Q: What does r²SCAN give for orthorhombic LuPtAl (space group No. 62)?
A: The plasma frequency is 3.91 eV, the rms Fermi velocity is 5.33 ×10⁵ m/s, the resistivity times mean free path is 18.5 ×10⁻¹⁶ Ω m², the lowest plasma frequency is 3.17 eV, the highest plasma frequency is 4.26 eV and the resistivity times mean free path along best axis is 15.8 ×10⁻¹⁶ Ω m².